When an O vacancy with added H near the interface of monoclinic HfO2(001) on amorphous SiO2 (0.5 Å into the monoclinic HfO2 from interface 2) is calculated with r2SCAN (remark: one site in one model; the passivant doesn't stay bonded at the defect; includes a wider rearrangement of the stack; its depth differs with its charge; the same calculation in HSE06 missed its lab check), the height of the +3/+1 charge-state transition level above the valence band maximum of monoclinic HfO2 is 1.79 eV.